DFT (r2SCAN) run on Th4Y in Immm, no. 71 finished: bulk elastic modulus = 50 GPa
DFT (r2SCAN) run on Li3Al2 in R-3m finished: bulk elastic modulus = 39 GPa
DFT (r2SCAN) run on BeGaTa in Imma, no. 74 finished: G = 145 GPa, E = 343 GPa
DFT (r2SCAN) run on B2Co2N3Y3 in I4/mmm, no. 139 finished: net magnetic moment μ = 0.00 Bohr magnetons per atom
hybrid DFT (HSE06) run on La3O7Sb in Cmcm, no. 63 finished: ΔE_f = -2.99 eV per atom
DFT (r2SCAN) run on Bi2Pd5 in C2/m, no. 12 finished: bulk elastic modulus = 125 GPa
hybrid DFT (HSE06) run on CaO5Sn2 in Cmcm, no. 63 finished: calculated direct band gap = 3.29 eV
DFT (r2SCAN) run on B8LuRh8Sc in P-4m2, no. 115 finished: ΔE_f = -0.60 eV per atom
DFT (r2SCAN) run on Bi3Cl4O4Sm(001) in Pmm2, no. 25 finished: surface energy = 0.10 J/m2
r²SCAN+rVV10 run on Al9Co2 in P21/c, no. 14, NSP calculation finished: theoretical density = 3.72 g/cc, cohesive energy E_c = 4.25 eV per atom, DOS at the Fermi level = 0.228 per eV per atom [measured: Al9Co2 (P21/c): cohesive energy = 3.88 eV per atom (derived from measured elemental cohesive energies and formation heat); Al9Co2 (P21/c): density = 3.572 g/cm³ (X-ray)]
DFT (r2SCAN) run on LaLiPd2(110) in Pmmn, no. 59 finished: work function = 3.21 eV
DFT (r2SCAN) run on C14 HfAl2 in P63/mmc, (0001) surface finished: non-dissociative CH4 adsorption energy with the r2SCAN functional = -0.32 eV
DFT (r2SCAN) run on Li3Pu2Rh4 in P-3m1, no. 164 finished: net magnetic moment μ = 1.00 Bohr magnetons per atom
r²SCAN+rVV10 run on BaBiPt in Pnma, no. 62 finished: net magnetic moment μ = 0.00 Bohr magnetons per atom
DFT-PBEsol run on Al31C32NiV64 in P-6m2, no. 187 finished: net magnetic moment μ = 0.00 Bohr magnetons per atom
r²SCAN+rVV10 run on Ag8Ge4Hg3PdS8Te8 in C2, no. 5 finished: theoretical density = 6.24 g/cc, formation energy ΔE_cp relative to the most competing phases = 84 meV/atom, cohesive energy E_c = 3.06 eV per atom
DFT (r2SCAN) run on Sb2Sc3Te in I4/mmm, no. 139 finished: theoretical density = 5.50 g/cc, formation energy ΔE_cp relative to the most competing phases = 25 meV/atom, cohesive energy E_c = 4.43 eV per atom, DOS at the Fermi level = 0.36 per eV per atom
r²SCAN+rVV10 run on AlCu2GaSe4 in I-4, no. 82 finished: net magnetic moment μ = 0.00 Bohr magnetons per atom
DFT (r2SCAN) run on VFe4 in Fmmm, (010) surface finished: surface energy = 2.63 J/m2
DFT (r2SCAN) run on SrCaMnO4 in I4mm, neutral O vacancy finished: total magnetic moment difference (cell with one vacancy minus perfect cell) = 0.00 μ_B
a learned potential, on slabs that it relaxed and DFT didn't run on BeO3Sr2 in Cmce, no. 64 finished: ⟨γ⟩_Wulff (MLIP-relaxed slabs, not DFT-relaxed) = 0.93 J/m2, relative area of the predominant {hkl} family on the equilibrium crystal shape (ECS), from MLIP-optimized slabs without DFT reoptimization = 37 %, equilibrium morphology flatness from MLFF-optimised slabs without DFT re-optimisation = 1.271, Wulff shape elongation (MLIP-relaxed slabs, no DFT relaxation) = 1.01, ECS sphericity from MLFF-relaxed slabs without DFT relaxation = 0.89
DFT (r2SCAN) run on kesterite AgCuSe4SnZn finished: bulk elastic modulus = 59 GPa
DFT (r2SCAN) run on AgSr2Zn(111) in Amm2, no. 38 finished: surface energy = 0.54 J/m2
r²SCAN+rVV10 run on BrI2V in C2/m, no. 12 finished: bulk elastic modulus = 16 GPa